First-principles data

[DFT (PBEsol)] In2GaSb3Te9, sheet (remark: doubtful: the cell and its end members may not have kept one structure): alloy formation energy referenced to the corresponding InSbTe3 and GaSbTe3 sheets = 0.548 meV/atom